Calculated properties

Cr replacing In (Cr_{In}) in indium gallium zinc oxide in R3m, rhombohedral (ordered model, neutral, 3 unpaired electrons, 1e20 defects/cm³) was studied in HSE06 (partly with r2SCAN force constants) + T-matrix and Boltzmann transport (remark: the same calculation in r2SCAN missed its lab check; leaves out scattering by the defect's spin or reorientation; the real, disordered material conducts heat much less well), where its defect contribution to the mean phonon scattering rate at 0.5 THz equals 0.0062 ns⁻¹, its defect contribution to the mean phonon scattering rate at 1 THz equals 0.097 ns⁻¹, its defect contribution to the mean phonon scattering rate at 1.5 THz equals 0.52 ns⁻¹, its defect contribution to the mean phonon scattering rate at 2 THz equals 1.4 ns⁻¹, its defect contribution to the mean phonon scattering rate at 3 THz equals 23 ns⁻¹ and its defect contribution to the mean phonon scattering rate at 4 THz equals 28 ns⁻¹.

gaseous FeF (name: iron monofluoride) was studied in binary-encounter-Bethe (BEB) theory on Hartree-Fock orbitals with an ωB97M-V threshold (remark: not checked against measurements; Hartree-Fock's electronic state may differ from DFT's; a ground state's spin is unsure), where its maximum total EI cross section equals 4.37 Å² and its electron impact energy at maximum σ_ion equals 94 eV.

Within rev-vdW-DF2, the decomposition of surface-bound AlBr3 to surface-bound AlBr2 and bromine adatom on W(110) (remark: this method puts whole depositions too far uphill; a pose with a barely broken bond is lower; a bond is so stretched that an adsorbate may be little more than its pieces) is found to have an energy change of the surface reaction, each species adsorbed on its own of -0.77 eV.

Within r2SCAN+rVV10, a shorted capacitor of wurtzite Al0.67Sc0.33N (0001) between Pt(111) electrodes (8 cation planes thick, ordered alloy with zigzag chains of the rarer cation, fcc Pt strained to fit the film, abrupt single-domain model, with 1/3 N added for each outermost cation at its top interface, polarized away from the top interface, planes counted from the interface that the polarization points away from) (remark: not checked against measurements) is found to have a cation–anion polar displacement along the film normal in cation plane 1 of 0.40 Å, a cation–anion polar displacement along the film normal in cation plane 2 of 0.50 Å, a cation–anion polar displacement along the film normal in cation plane 3 of 0.50 Å, a cation–anion polar displacement along the film normal in cation plane 4 of 0.50 Å, a cation–anion polar displacement along the film normal in cation plane 5 of 0.50 Å and a cation–anion polar displacement along the film normal in cation plane 6 of 0.50 Å.

Within r2SCAN with semicore states, an In atom (bonded to 5 O at 2.08 to 2.21 Å) in amorphous indium zinc oxide with an atomic In:Zn ratio of 1:3 (defect-free, quenched sample 3) (remark: such values missed their lab check, which had only other elements; a learned potential made the glass; the sign means little, as η is near 1) is found to have a ¹¹⁵In NMR quadrupolar coupling parameter C_Q of 178 MHz.

the first intermediate on the Si–N cleavage pathway for NH2O⁻ attack on the SiN_x model cluster SiF3-NHSiH3 in water (3 further explicit waters, etchant at 1 mol/L, associative path; at this point: adduct) was studied in ωB97M-V/SMD//B3LYP-D4, where its WBI of the Si–N bond to the leaving group equals 0.80, its IAO-derived charge of the silicon center equals 1.95 e and its net atomic charge of the leaving N from IAO population analysis equals -1.19 e.

Within r2SCAN+rVV10, the etch step (*Si)Si(OH)3 + H2O(g) → *SiH + Si(OH)4(g) (H2O breaking the last Si-Si back bond) on (111) surface of silicon with one H atop every top-layer Si atom (1.15 nm² cell) (remark: the reference surface relaxed to a lower form) is found to have a Si-H distance of the newly formed bond in the product of 1.50 Å.

Within r2SCAN+rVV10, a vacuum-separated HfO2 (-101) slab containing 8 cation layers and constructed from the monoclinic structure (space group P21/c) (with 1 × (O replaced by 2 F) on each face per 35 Å² cell) (remark: not checked against measurements) is found to have a percent change in the distance between cation planes 1 and 2 with respect to the bulk (counting inward from each surface and averaging the two) of -6.4 %, a percent change in the distance between cation planes 2 and 3 with respect to the bulk (counting inward from each surface and averaging the two) of 4.0 %, a percent change in the distance between cation planes 3 and 4 with respect to the bulk (counting inward from each surface and averaging the two) of 0.5 % and a percent change in the distance between cation planes 4 and 5 with respect to the bulk (counting inward from each surface and averaging the two) of 0.1 %.

the decomposition of surface-bound AlHF2 to surface-bound AlF2 and hydrogen adatom on Mo(110) was studied in harmonic transition-state theory on r2SCAN+rVV10//rev-vdW-DF2 (remark: the same calculation in rev-vdW-DF2 missed its lab check on barriers; a bond is so stretched that an adsorbate may be little more than its pieces), where its log10 of the forward rate constant in s⁻¹ at 200 °C equals 13.0, its log10 of the forward rate constant in s⁻¹ at 300 °C equals 13.0 and its log10 of the forward rate constant in s⁻¹ at 400 °C equals 13.0.

Within DFT-r2SCAN, Ru replacing Zr (Ru_{Zr}) in monoclinic zirconia in P2_1/c, monoclinic (charge -2, atom: Zr with 7 O at 1.97 to 2.29 Å, 3.9 Å from the defect) is found to have a ground-state q_Bader(Zr) of 2.61 e and a change in Zr Bader charge relative to the perfect crystal of -0.05 e.

Bis(ethylcyclopentadienyl)ruthenium adsorbed on a full inhibitor layer of methoxytrimethylsilane (bound by SiMe3(OMe) → SiC4H11O* + ½ H2; 2.5 per nm²), less one molecule per cell, on clean (0001) surface of ruthenium (1.57 nm² cell, gas at 10 Pa) was studied in transition-state theory on r2SCAN+rVV10 (remark: not checked against measurements; with estimated vibrations), where its common logarithm of the fraction of sites occupied by the intact molecule at equilibrium at 250 °C, disregarding reactions equals -4.5.

Within scalar-relativistic r2SCAN, an isolated pair of neutral S and Tl atoms (lowest electronic state found, relative to the separate atoms) (remark: not checked against measurements; lacks spin-orbit coupling, which matters here) is found to have an E_int at R = 1 Å of 147.0 eV, an E_int at R = 1.1 Å of 94.42 eV, an E_int at R = 1.2 Å of 61.31 eV, an E_int at R = 1.3 Å of 39.66 eV, an E_int at R = 1.4 Å of 25.13 eV and an E_int at R = 1.5 Å of 15.28 eV.

Within transition-state theory on HSE06-D3(BJ)//r2SCAN+rVV10, the reaction OH* + Hthd → thd* + H2O (Hthd = 2,2,6,6-tetramethyl-3,5-heptanedione (enol)) on amorphous Al2O3 with 7.2 OH per nm² (2.22 nm² cell, gas at 10 Pa) (remark: not checked against measurements; one patch of a glass that a learned potential made; the slab has a lower form) is found to have an EA (Arrhenius) for volatile product desorption at 250 °C of 0.51 eV and a log10(k_des/s⁻¹) of the gaseous product at 250 °C of 11.8.

GaN in P63mc (wurtzite structure, in shear on (10-10) along [0001], other stresses relaxed) was studied in DFT-r2SCAN (remark: on a k-mesh that may miss the band edges), where its calculated energy gap Eg at a shearing strain of 0% equals 2.31 eV, its calculated energy gap Eg at a shearing strain of 1.4% equals 2.28 eV, its calculated energy gap Eg at a shearing strain of 3.5% equals 2.22 eV, its calculated energy gap Eg at a shearing strain of 7% equals 2.09 eV, its calculated energy gap Eg at a shearing strain of 10.5% equals 1.94 eV and its calculated energy gap Eg at a shearing strain of 14% equals 1.78 eV.

A Ga atom (bonded to 4 O; 3.88 Å from the defect) at an O vacancy (charge 0; the missing O was bonded to 3 Ga; nearest metals Ga at 1.3 Å, Ga at 1.7 Å, Ga at 2.4 Å, Ga at 3.3 Å and Ga at 3.7 Å) in amorphous Ga2O3 (a-Ga2O3) was studied in LAK on r2SCAN geometries (remark: such values missed their lab check; a learned potential made the glass), where its ⁷¹Ga quadrupole coupling C_Q (eQV_zz/h) equals 21.1 MHz.

Mo(C6H6)2 adsorbed on dried amorphous SiO2, with strained, exposed Si and 1.4 free OH per nm² (coverage 0.69 per nm², intact) was studied in r2SCAN+rVV10 (remark: one small patch, and a learned potential made the glass; the surface is metastable, as it has a lower form), where its deformation energy of the surface equals 1.50 eV, its adsorbate strain energy (distortion/interaction analysis) equals 0.53 eV, its adsorbate-surface interaction energy E_int at the adsorbed geometry equals -2.99 eV and its change in nonlocal dispersion energy on adsorption equals -0.61 eV.